{"formula": "triclinic Ti₁₁O₁₄", "sg": "P-1, No. 2", "xc": "r2SCAN+U", "mean electron mass [m_e]": 1.00}
{"formula": "tetragonal Mn₃Rh", "sg": "I4/mmm, No. 139", "xc": "r2SCAN", "mean Bader basin volume (Mn) [Å³]": 12.3, "mean Bader basin volume (Rh) [Å³]": 19.2}
{"formula": "monoclinic GaAs₃O₉", "sg": "Cc, No. 9", "xc": "HSE06", "theoretical least direct gap [eV]": 4.62, "theoretical band gap with spin-orbit coupling [eV]": 4.62}
{"formula": "orthorhombic La₄Pd₃Au", "sg": "Pmm2, No. 25", "xc": "r2SCAN", "volume [Å³/atom]": 26}
{"formula": "orthorhombic CaY₂Se₄", "sg": "Pnma, No. 62", "xc": "r2SCAN+rVV10 shifted to the HSE06 gap", "refractive index at long wavelengths": 2.51, "electronic permittivity": 6.31, "refractive index at 589 nm": 2.71, "birefringence at long wavelengths": 0.073, "birefringence at 589 nm": 0.102, "onset of direct absorption at 1 per μm [eV]": 2.73}
{"formula": "tetragonal Y₅AgS₈", "sg": "I-4, No. 82", "xc": "r2SCAN", "elastic constant (C16) [GPa]": -14.9}
{"formula": "rhombohedral Ba₇Ge(BO₃)₆", "sg": "R-3, No. 148", "xc": "r2SCAN + SOC", "r2SCAN gap with the coupling [eV]": 4.66}
{"formula": "trigonal TlRaIO₆", "sg": "P312, No. 149", "xc": "r2SCAN", "mean electron mass [m_e]": 0.45}
{"formula": "orthorhombic Rb₂AgBr₃Cl", "sg": "Amm2, No. 38", "xc": "HSE06", "theoretical band gap [eV]": 1.3}
{"formula": "orthorhombic ZrP₂O₇ (zirconium pyrophosphate)", "sg": "Pnnm, No. 58", "xc": "r2SCAN", "r2SCAN gap without the coupling [eV]": 4.90}
{"formula": "Sr2Sn2N", "sg": "P21/m", "xc": "r2SCAN+rVV10", "unscreened plasma energy of free electrons [eV]": 2.07, "least unscreened plasma energy over polarisations [eV]": 0.75, "lowest plasmon [eV]": 0.76, "width of clear window above plasmon [eV]": 0.00, "sunlight absorbed by an opaque piece [%]": 63, "daylight through a 10 nm film [%]": 37}
{"formula": "triclinic MnInO₃ (indium manganite)", "sg": "P-1, No. 2", "xc": "r2SCAN+U", "hole mass (at 21° from the normal to the ac plane) [m_e]": 1.6, "hole mass (at 17° from [11−1]) [m_e]": 4.4, "hole mass (at 10° from [101]) [m_e]": 7.0}